{"formula": "4H-SiC", "case": "(B(Si)–B(Si)) defect complex, 4H polytype, charge -1, spin 1/2, on the hexagonal site of Si and the hexagonal site of Si, about C1 symmetry, nucleus: B with 4 C at 1.67 to 1.79 Å, part of the defect, 1.67 Å from the atom with the most spin", "xc": "DFT-HSE06", "remark": "in a test radical the isotropic part was over 25% off the all-electron value", "smallest-magnitude ¹¹B A-tensor principal component [MHz]": -16.9, "principal ¹¹B hyperfine coupling constant with the second-largest absolute value [MHz]": -21.0, "¹¹B principal hyperfine component Azz (largest in magnitude) [MHz]": -22.4, "core-polarization correction to the ¹¹B Fermi-contact hyperfine coupling [MHz]": 1.15}
{"formula": "Si", "case": "Bᵢ, charge 0, spin 1/2, about Cs symmetry, nucleus: B with 4 Si at 1.98 to 2.14 Å, part of the defect and with the most spin", "xc": "DFT-HSE06", "remark": "this charge is never the stable one; in a test radical the isotropic part was over 25% off the all-electron value", "smallest-magnitude ¹¹B A-tensor principal component [MHz]": 14.2, "principal ¹¹B hyperfine coupling constant with the second-largest absolute value [MHz]": 14.3, "¹¹B principal hyperfine component Azz (largest in magnitude) [MHz]": 78.1, "core-polarization correction to the ¹¹B Fermi-contact hyperfine coupling [MHz]": -30.7}
{"formula": "sinoite (Si₂N₂O)", "case": "B(Si), charge 0, spin 1/2, about C1 symmetry, nucleus: B with 1 O at 1.45 Å and 3 N at 1.56 to 1.70 Å, part of the defect, 1.7 Å from the atom with the most spin", "xc": "DFT-HSE06", "remark": "in a test radical the isotropic part was over 25% off the all-electron value", "smallest-magnitude ¹¹B A-tensor principal component [MHz]": -8.09, "principal ¹¹B hyperfine coupling constant with the second-largest absolute value [MHz]": -12.6, "¹¹B principal hyperfine component Azz (largest in magnitude) [MHz]": -13.7, "core-polarization correction to the ¹¹B Fermi-contact hyperfine coupling [MHz]": 1.67}
{"formula": "α-quartz SiO2", "sg": "P3221", "case": "B on Si's site next to C on O's site, charge 0, spin 1/2, about C1 symmetry, nucleus: B with 2 O at 1.35 to 1.36 Å and 1 C at 1.55 Å, part of the defect, 1.55 Å from the atom with the most spin", "xc": "DFT-HSE06", "remark": "in a test radical the isotropic part was over 25% off the all-electron value", "smallest-magnitude ¹¹B A-tensor principal component [MHz]": -30.1, "principal ¹¹B hyperfine coupling constant with the second-largest absolute value [MHz]": -34.0, "¹¹B principal hyperfine component Azz (largest in magnitude) [MHz]": -37.4, "core-polarization correction to the ¹¹B Fermi-contact hyperfine coupling [MHz]": 0.87}
{"formula": "BN", "sg": "F-43m", "case": "(V(N)–V(B)) defect complex, charge +2, spin 1, about C3v symmetry, nucleus: B with 4 N at 1.56 to 1.57 Å, 3.86 Å from the atom with the most spin, mean of 6 alike", "xc": "DFT-HSE06", "remark": "in a test radical the isotropic part was over 25% off the all-electron value", "smallest-magnitude ¹¹B A-tensor principal component [MHz]": 0.16, "principal ¹¹B hyperfine coupling constant with the second-largest absolute value [MHz]": 0.23, "¹¹B principal hyperfine component Azz (largest in magnitude) [MHz]": 1.41, "core-polarization correction to the ¹¹B Fermi-contact hyperfine coupling [MHz]": -0.20}